CO2 (P42/mnm), at 3 GPa
functional: DFT-LDA
electron effective mass: 1.26 m_e